Computed values

Crystal, System, Theory, Remark, "E_B(Zn 2p) − ⟨E_B(Zn 2p, defect-free film)⟩ [eV]"
InGaZnO4 (amorphous), "Zn atom (with a share of the trapped electrons; neighbours O at 2.02, 2.05, 2.11 and 2.43 Å; nearest metal In at 2.69 Å; 2.67 Å from the defect) at interstitial H (charge -1; as a hydroxyl; nearest metals Ga at 2.3 Å, Ga at 2.4 Å, Ga at 2.7 Å, Zn at 2.7 Å and Zn at 2.7 Å)", HSE06 ΔSCF on r2SCAN geometries, "not checked against measurements; a learned potential made the glass; the structure isn't a minimum in HSE06; it may ionize in a larger cell; metals trap two of the electrons, and in HSE06 such forms are almost never as stable as charge +1; includes a lasting rearrangement of the glass; without the cell's charged background, about 0.2 eV higher per unit of positive charge", -0.10